{"compound": "CaLaPtAu", "space_group": "Amm2", "method": "r2SCAN", "average interband dielectric loss factor ε″ over the 800–2500 nm band": 29}
{"compound": "Al1 Cu4 Sc1 Ti1 Zn1", "space_group": "P4/mmm, #123", "method": "r2SCAN", "average interband dielectric loss factor ε″ over the 800–2500 nm band": 31}
{"compound": "V6NiPt", "space_group": "Pm-3", "method": "r2SCAN", "average interband dielectric loss factor ε″ over the 800–2500 nm band": 67}
{"compound": "Au1 Hf4 Rh1", "space_group": "P4/mmm, #123", "method": "r2SCAN", "average interband dielectric loss factor ε″ over the 800–2500 nm band": 35}
{"compound": "Al2 Ba3 In4", "space_group": "C2/m, #12", "method": "r2SCAN", "average interband dielectric loss factor ε″ over the 800–2500 nm band": 20}
{"compound": "Al1 Cu1 V2", "space_group": "P21/m, #11", "method": "r2SCAN", "average interband dielectric loss factor ε″ over the 800–2500 nm band": 40}
{"compound": "Sc2NiAuC", "space_group": "P4/mmm", "method": "r2SCAN", "average interband dielectric loss factor ε″ over the 800–2500 nm band": 21}
{"compound": "Ge1 Nb12 Sn3", "space_group": "Pmmm, #47", "method": "r2SCAN", "average interband dielectric loss factor ε″ over the 800–2500 nm band": 45}
{"compound": "Ba4Pd2Pt", "space_group": "I-42d", "method": "r2SCAN", "average interband dielectric loss factor ε″ over the 800–2500 nm band": 17}
{"compound": "As1 S2 Si1 Zr2", "space_group": "P-4m2, #115", "method": "r2SCAN", "average interband dielectric loss factor ε″ over the 800–2500 nm band": 13}
{"compound": "Rh4 Sn6 Zr1", "space_group": "I-42m, #121", "method": "r2SCAN", "average interband dielectric loss factor ε″ over the 800–2500 nm band": 24}
{"compound": "B1 Se4 Y5", "space_group": "I4/m, #87", "method": "r2SCAN", "average interband dielectric loss factor ε″ over the 800–2500 nm band": 4.1}
{"compound": "Ba2 Bi3 P2 Sr5", "space_group": "I4/mmm, #139", "method": "r2SCAN+rVV10", "average interband dielectric loss factor ε″ over the 800–2500 nm band": 4.3}
{"compound": "Zr4Fe5Al", "space_group": "P4/mmm", "method": "r2SCAN", "average interband dielectric loss factor ε″ over the 800–2500 nm band": 42}
{"compound": "As2 Ba1 Cu1 Ni1", "space_group": "I-4m2, #119", "method": "r2SCAN", "average interband dielectric loss factor ε″ over the 800–2500 nm band": 21}
{"compound": "Ca2 Ir1 Pd1 Sn4", "space_group": "Amm2, #38", "method": "r2SCAN", "average interband dielectric loss factor ε″ over the 800–2500 nm band": 25}
{"compound": "SrInGe", "space_group": "C2/m", "method": "r2SCAN", "average interband dielectric loss factor ε″ over the 800–2500 nm band": 14}
{"compound": "Y2RhIr4B4", "space_group": "Fmmm", "method": "r2SCAN", "average interband dielectric loss factor ε″ over the 800–2500 nm band": 22}
{"compound": "Cu1 Pt3 Rh4", "space_group": "C2/m, #12", "method": "r2SCAN", "average interband dielectric loss factor ε″ over the 800–2500 nm band": 113}
{"compound": "Sb1 Ti5", "space_group": "P-62m, #189", "method": "r2SCAN", "average interband dielectric loss factor ε″ over the 800–2500 nm band": 39}
{"compound": "Zr3Pd3In2Al", "space_group": "Amm2", "method": "r2SCAN", "average interband dielectric loss factor ε″ over the 800–2500 nm band": 30}
{"compound": "Co1 Sc3", "space_group": "Immm, #71", "method": "r2SCAN", "average interband dielectric loss factor ε″ over the 800–2500 nm band": 21}
{"compound": "Ba3 Pt2 Sn4", "space_group": "C2/m, #12", "method": "r2SCAN", "average interband dielectric loss factor ε″ over the 800–2500 nm band": 25}
{"compound": "Ir3 Ni1 P4 Y2", "space_group": "P-4m2, #115", "method": "r2SCAN", "average interband dielectric loss factor ε″ over the 800–2500 nm band": 28}
{"compound": "B1 S1 Ta1", "space_group": "P-3m1, #164", "method": "r2SCAN+rVV10", "average interband dielectric loss factor ε″ over the 800–2500 nm band": 20}
{"compound": "Cu3Au5", "space_group": "Cmmm", "method": "r2SCAN", "average interband dielectric loss factor ε″ over the 800–2500 nm band": 17}
{"compound": "Ge8 Pt1 Y4", "space_group": "Pmm2, #25", "method": "r2SCAN", "average interband dielectric loss factor ε″ over the 800–2500 nm band": 31}
{"compound": "Mn2 N1", "space_group": "C2/m, #12", "method": "r2SCAN", "average interband dielectric loss factor ε″ over the 800–2500 nm band": 21}
{"compound": "ZrIn2", "space_group": "Pnma", "method": "r2SCAN", "average interband dielectric loss factor ε″ over the 800–2500 nm band": 26}
{"compound": "Ti2AgN", "space_group": "R-3m", "method": "r2SCAN", "average interband dielectric loss factor ε″ over the 800–2500 nm band": 43}
{"compound": "C1 Ga1 Ti3", "space_group": "Pmmm, #47", "method": "r2SCAN", "average interband dielectric loss factor ε″ over the 800–2500 nm band": 23}
{"compound": "P5 Sc1 Zr4", "space_group": "I4/mmm, #139", "method": "r2SCAN", "average interband dielectric loss factor ε″ over the 800–2500 nm band": 13}